Compound, Symmetry, Case, Method, Result
HfTa2Nb2C5, Imm2, -, GGA-PBEsol, calculated energy gap 0.00 eV
AlIn2NP2, P3m1, "(11-20) surface, film 5.8 angstroms in thickness", r²SCAN, mean nearest-neighbour distance 2.227 Å; separation of the film's two opposite outermost atomic planes 4.692 Å; smallest interatomic separation 2.077 Å
TiHf2Se6, C2/m, -, PBE+D3(BJ), E_f -1.25 eV atom⁻¹
VO2(R), -, "(001) surface, film 5.6 angstroms in thickness", HSE, magnetic moment 0.33 μB/atom